DFT results

At the r²SCAN level, YNi12B6 (R-3m) shows a nearest neighbours (Ni–B) of 2.02 Å and a nearest neighbours (Y–Ni) of 3.04 Å.

At the r²SCAN level, SrAg2In (P63/mmc) shows a states at the Fermi level of 0.43 per eV per atom.

According to r2SCAN shifted to the HSE06 gap, LiSrIrH6 (F-43m) has an onset of direct absorption at 10 per μm of 5.71 eV, a direct absorption at 589 nm of 0.00 per μm and an efficiency of an ideal solar cell 0.5 μm thick by direct absorption of 0.0 %.

At the r2SCAN+rVV10 level, Sr2Sn2Bi (Cmmm) shows a colour CIELAB (L*) of 75, a colour CIELAB (a*) of -4, a colour CIELAB (b*) of 2 and a colour CIELAB (C*) of 4.